Computed values

When a parallel bilayer of GaSe-type AlSe on PtSe2 in AbC BccB stacking (sites lettered from the bottom, anions in capitals, strained to a common lattice) is calculated with rev-vdW-DF2 with spin-orbit coupling (remark: not checked against measurements), the energy of the top of the valence band measured from the vacuum level on the upper side, at 0.25 of the distance from Γ to K is -5.463 eV, the wavefunction weight on layer 1 from the bottom at the valence band edge E_v is 76 %, the wavefunction weight on layer 2 from the bottom at the valence band edge E_v is 24 %, the conduction band edge position E_c relative to the upper vacuum level, at 0.48 of the way from the zone center to M is -4.373 eV, the layer-projected weight of the conduction band minimum (CBM) on layer 1 from the bottom is 96 % and the layer-projected weight of the conduction band minimum (CBM) on layer 2 from the bottom is 4 %. We ran hybrid DFT (HSE06) on a Pd atom occupying a Ga lattice site in ZB gallium arsenide (charge -1, spin 1, about C3v symmetry, nucleus: Ga with 4 As at 2.41 to 2.47 Å, 3.95 Å from the atom with the most spin, mean of 3 alike) (remark: the ground state is unsure; sensitive to the k-mesh; the isotropic part lacks core polarization) and found that its gallium-69 contact hyperfine constant is 27.5 MHz and its b(⁶⁹Ga) (axial hf term, A∥ = a + 2b) is 2.05 MHz. When the ligand transfer F* + B(CH3)3 → CH3* + BF(CH3)2, which hands CH3 to a top Hf atom (originally bonded to 5 F and 1 O) on a-HfO₂ surface, F surface density 6.7 nm⁻² (A = 1.19 nm² per surface cell) is calculated with ωB97M-V//r²SCAN+rVV10 (remark: not checked against measurements; one patch of a glass that a learned potential made; the surface is metastable, as it has a lower form), the initial-state adsorption energy E_ads (negative values indicate binding) is -0.68 eV, the net reaction energy including product desorption, relative to the separated reactants is 0.66 eV, the energy of the adsorbed products relative to the separated reactants, before desorption is 0.14 eV and the energy of the desorbed gaseous product relative to its adsorbed state is 0.52 eV. We ran DFT (r2SCAN) on an Er atom occupying an Al lattice site in monoclinic YAl₃N₄ (No. 8) (chemically ordered alloy, 2a site, 4 N neighbors, mean bond length 1.96 Å) and found that its Er–N nearest-neighbour bond length for charge 0 is 2.19 angstrom and its Δr(Er) from the lattice site, q = 0 is 0.08 angstrom. When inward migration of N at the (111) surface of ferromagnetic Ni (N coverage 2.1 atoms/nm², from the most stable surface site to the most stable subsurface site up to 2.15 Å deep) is calculated with BEEF-vdW on rescaled rev-vdW-DF2 geometries (remark: the same calculation in rev-vdW-DF2 missed its lab check), the overall energy barrier without zero-point correction is 1.14 eV. When tetragonal ditungsten nitride (W₂N) (No. 141) is calculated with PBEsol on rescaled r²SCAN geometries, the bulk DOS at the Fermi level is 0.529 states/(eV atom). When O-doped GaSb (F-43m, 5.5×10²⁰ cm⁻³, 3.12% of Sb sites substituted) (periodic supercell, dopant charge state q = 0, undoped r2SCAN+rVV10 cell parameters, site point group 3m) is calculated with DFT (r2SCAN) (remark: another form is close in energy, and other methods may prefer it), the average relative change in lattice parameter for an unconstrained cell is -0.440 % and the dopant lattice expansion coefficient β = (Δa/a)/N is -8.00 Å3. When the band of the antisymmetric Si-O stretch of O bonded to C and Si (mixed with the skeletal bend at Si bonded to C and three O; 2 modes per cell) at the reacting site after the step O-H* + Si(nPr)(OMe)3 → O-Si(nPr)(OMe)2* + MeOH on α-cristobalite SiO2(101) with 4.9 single silanols per nm² (1.6 nm² cell) is calculated with rev-vdW-DF2 (remark: not checked against measurements; the product may have lower forms), the integrated IR absorption intensity per cell, polarised along the surface normal is 2.1 km/mol. When the aqueous cleavage of the Si-Si bond of SiF₃-SiF₃ (a cluster model of silicon) by water (3 additional explicit water molecules, pure water, associative mechanism) is calculated with PBE0-D3(BJ)/SMD//B3LYP-D4 (remark: this method missed its lab check; the change with temperature is unreliable), the log10 of the pseudo-first-order Eyring rate constant per bond in s⁻¹ at 80 °C in pure water is 4.3 and the log10 of the pseudo-first-order Eyring rate constant per bond in s⁻¹ at 160 °C in pure water is 5.9. We ran HSE06 on r²SCAN geometries on an O atom (bonded to 2 In and 1 Ga at 1.85 to 2.21 Å) in amorphous InGaO_x (In/Ga = 1/5) (pristine, quenched model 5) (remark: such values missed their lab check; a learned potential made the glass) and found that its ¹⁷O quadrupole coupling C_Q (eQV_zz/h) is 5.98 MHz. We ran DD-r²SCAN on a complex of a Zn atom occupying an Al lattice site and a S atom occupying a N lattice site in wurtzite aluminum nitride (minimum-energy configuration at every charge state) (remark: not checked against measurements) and found that its V_rel (q = +1, E_F = VBM) is 15.4 Å3, its charge-state +1 relaxation volume, Fermi level pinned to the conduction band edge is 22.4 Å3, its sensitivity of the defect formation energy to biaxial tensile strain in the (001) plane, charge state +1, electron chemical potential at the VBM is -267 meV/%, its strain derivative of the defect formation energy for uniaxial stress along [100] (tensile strain positive), charge state +1, E_F at the VBM, minimum over defect orientations is -107 meV/% and its maximum strain derivative of the defect formation energy over orientations, uniaxial tension along [100], charge state +1, Fermi level at the VBM is -89 meV/%. We ran r²SCAN+rVV10 on a gain peak (mostly the O-H stretch of hydrogen-bonded OH bonded to Ga and In) in the infrared difference spectrum (after less before, reacting groups only, field normal to the surface, 20 cm-1 line width) of the step O-H* + WF6 → O-WF5* + HF on amorphous InGaZnO4 with 6.9 OH per nm² (1.2 nm² cell) (remark: such values missed their lab check in r2SCAN+rVV10; one small patch, and a learned potential made the glass; the product may have lower forms) and found that its band position (harmonic approximation) is 3261 cm⁻¹.